Simulation summary

formula  symmetry  system  theory  result
Al2GaScN4  P3m1, No. 156  -  PBEsol  min. optical phonon freq. at Γ (imag. as negative) 112.6 cm^-1; average high-frequency dielectric constant 5.603; mean κ_lat (T = 300 K) 68.51 W/mK; in-plane (⊥ c) lattice thermal conductivity at room temperature 87.19 W/mK; c-axis lattice thermal conductivity at room temperature 31.15 W/mK; orientation-averaged phonon thermal conductivity at room temperature for isotopically pure material 70.01 W/mK
MoS3  Imma, No. 74  (001) biaxial strain, ε = +1%  HSE06  density of electronic states g(E) within roughly 0.2 eV on either side of the Fermi level 0.511 states/eV per atom; E(ε) − E(0) 2.205 meV/atom; average in-plane stress (tensile positive) 1.993 GPa
Ga5ScCa4O13  I-4, No. 82  -  r2SCAN  conduction-band effective mass 0.44 m₀
HgZn2Se3  Imm2  -  PET-OMAD-S+D3(BJ) (machine-learned potential)  G_VRH 22.48 GPa; VRH Young's modulus 60.30 GPa; isotropic Poisson ratio (VRH) 0.341; longitudinal sound velocity vl (polycrystalline) 3.733 km/s; vt (polycrystal) 1.832 km/s; θD from the mean sound velocity 213.9 K
Hf2SiO  P6_3/mmc, No. 194  (0001) biaxial strain, ε = +1%  r²SCAN+SOC  density of electronic states g(E) within roughly 0.2 eV on either side of the Fermi level 0.282 states/eV per atom; E(ε) − E(0) 2.178 meV/atom; average in-plane stress (tensile positive) 2.361 GPa
BaSrTa4O12  P2/m  -  PBEsol  static k value 42.3
GaY2La  P4/mmm, No. 123  -  rev-vdW-DF2  density of electronic states g(E) within roughly 0.2 eV on either side of the Fermi level 0.943 states/eV per atom; average Fermi velocity 3.242 10⁵ m/s
KZn2GaSe4  I-4  -  GW (G0W0@r²SCAN)  calculated electronic band gap 1.78 eV
ZrTiV2Si2  P4mm  on the lattice of ZrTiTa2Si2  r2SCAN  ⟨dNN⟩ 2.670 Å; ⟨dNN⟩ (V site, 8-fold coordination) 2.645 Å
PtZnCa2N  P4/mmm, No. 123  -  PET-OMat-S (machine-learned potential)  formation enthalpy -0.63 eV atom⁻¹
TiSnSSe3  P3m1, No. 156  -  rVV10  bulk modulus B0 37 GPa
CoZr5  P4/mmm, No. 123  +4.5% shear deformation between [100] and [001]  PBEsol  density of electronic states g(E) within roughly 0.2 eV on either side of the Fermi level 1.086 states/eV per atom; E(ε) − E(0) 6.023 meV/atom; σ_shear 2.157 GPa